According to LAK with a full core hole on r2SCAN geometries, an O atom (of a hydroxyl; neighbours In at 2.29 Å (which has 6 O), In at 2.34 Å (6 O), In at 2.43 Å (6 O); H at 0.974 Å; 0.97 Å from the defect) at interstitial H (charge +1; as a hydroxyl; nearest metals In at 2.6 Å, In at 2.7 Å, In at 2.7 Å, Ga at 2.9 Å and In at 3.0 Å) in amorphous In-Ga-Zn oxide (In:Ga:Zn = 10:1:1) (remark: such values missed their lab check; a learned potential made the glass) has a shift in the O K-edge absorption threshold with respect to the same atom without the defect of 2.24 eV and an E_centroid(with defect) − E_centroid(without defect) for the same atom's O K-edge absorption of 0.72 eV. At the r2SCAN with a full core hole level, an O atom (of a hydroxyl; neighbours Zn at 2.00 Å (which has 4 O), Zn at 2.03 Å (4 O), Zn at 2.04 Å (4 O); H at 0.978 Å; 0.98 Å from the defect) at interstitial H (charge +1; as a hydroxyl; nearest metals Zn at 2.3 Å, Zn at 2.6 Å, Zn at 2.6 Å, Zn at 2.7 Å and Ga at 2.8 Å) in am-InGaZnO4 (remark: such values missed their lab check; a learned potential made the glass) shows a shift in the O K-edge absorption threshold with respect to the same atom without the defect of 1.95 eV and an E_centroid(with defect) − E_centroid(without defect) for the same atom's O K-edge absorption of 0.90 eV. According to LAK with a full core hole on r2SCAN geometries, an O atom (neighbours Zn at 1.98 Å (which has 5 O), Ga at 2.01 Å (5 O), In at 2.18 Å (5 O), In at 2.25 Å (5 O); 2.79 Å from the defect) at an O vacancy (charge +2; the missing O was bonded to 3 In; nearest metals In at 2.3 Å, In at 2.5 Å, In at 2.7 Å, Ga at 3.3 Å and Ga at 3.9 Å) in amorphous InGaZnO_x (In/Ga/Zn molar ratio 1/2/1) (remark: such values missed their lab check; a learned potential made the glass) has a shift in the O K-edge absorption threshold with respect to the same atom without the defect of -0.46 eV and an E_centroid(with defect) − E_centroid(without defect) for the same atom's O K-edge absorption of -0.18 eV. According to r2SCAN with half a core hole, an O atom (neighbours Ga at 1.85 Å (which has 4 O), In at 2.14 Å (4 O), Zn at 2.14 Å (4 O), Zn at 2.16 Å (5 O); 2.4 Å from the defect) at an O vacancy (charge +2; the missing O was bonded to 1 In, 1 Ga and 2 Zn; nearest metals In at 2.4 Å, Zn at 2.5 Å, Zn at 2.8 Å, Ga at 3.0 Å and Ga at 3.3 Å) in amorphous InGaZnO_x (In/Ga/Zn molar ratio 1/3/2) (remark: such values missed their lab check; a learned potential made the glass) has a shift in the O K-edge absorption threshold with respect to the same atom without the defect of -0.04 eV and an E_centroid(with defect) − E_centroid(without defect) for the same atom's O K-edge absorption of -0.13 eV. At the r2SCAN with half a core hole level, an O atom (of a hydroxyl; neighbours Ga at 1.90 Å (which has 5 O), Ga at 2.01 Å (6 O); H at 0.969 Å; 0.97 Å from the defect) at interstitial H (charge +1; as a hydroxyl; nearest metals Ga at 2.3 Å, Ga at 2.6 Å, Ga at 2.7 Å, Ga at 2.8 Å and Ga at 2.9 Å) in am-Ga2O3 (remark: such values missed their lab check; a learned potential made the glass; includes a lasting rearrangement of the glass) shows a shift in the O K-edge absorption threshold with respect to the same atom without the defect of 2.01 eV and an E_centroid(with defect) − E_centroid(without defect) for the same atom's O K-edge absorption of 1.00 eV. According to r2SCAN with half a core hole, an O atom (of a hydroxyl; neighbours Zn at 1.98 Å (which has 4 O), Zn at 2.05 Å (4 O), Zn at 2.06 Å (4 O); H at 0.989 Å; 0.99 Å from the defect) at interstitial H (charge +1; as a hydroxyl; nearest metals Zn at 2.3 Å, Zn at 2.4 Å, Zn at 2.8 Å, In at 2.9 Å and Zn at 2.9 Å) in amorphous InGaZnO_x (In/Ga/Zn molar ratio 4/2/3) (remark: such values missed their lab check; a learned potential made the glass) has a shift in the O K-edge absorption threshold with respect to the same atom without the defect of 1.58 eV and an E_centroid(with defect) − E_centroid(without defect) for the same atom's O K-edge absorption of 1.22 eV. At the r2SCAN with a full core hole level, an O atom (of a hydroxyl; neighbours Zn at 2.12 Å (which has 4 O), Zn at 2.18 Å (4 O), In at 2.22 Å (5 O); H at 0.972 Å; 0.97 Å from the defect) at interstitial H (charge +1; as a hydroxyl; nearest metals Zn at 2.5 Å, Zn at 2.6 Å, In at 2.7 Å, In at 3.0 Å and Zn at 3.3 Å) in amorphous In-Ga-Zn oxide (In:Ga:Zn = 5:1:6) (remark: such values missed their lab check; a learned potential made the glass) shows a shift in the O K-edge absorption threshold with respect to the same atom without the defect of 1.73 eV and an E_centroid(with defect) − E_centroid(without defect) for the same atom's O K-edge absorption of 0.62 eV. At the r2SCAN with half a core hole level, an O atom (neighbours Zn at 1.91 Å (which has 4 O), Zn at 1.93 Å (4 O), Zn at 2.02 Å (3 O), Zn at 2.14 Å (3 O); 2.83 Å from the defect) at an O vacancy (charge 0; the missing O was bonded to 4 Zn; nearest metals Zn at 1.7 Å, Zn at 1.9 Å, Zn at 1.9 Å, Zn at 3.0 Å and In at 3.4 Å) in amorphous InGaZnO_x (In/Ga/Zn molar ratio 1/1/4) (remark: such values missed their lab check; a learned potential made the glass) shows a shift in the O K-edge absorption threshold with respect to the same atom without the defect of -0.91 eV and an E_centroid(with defect) − E_centroid(without defect) for the same atom's O K-edge absorption of -0.23 eV.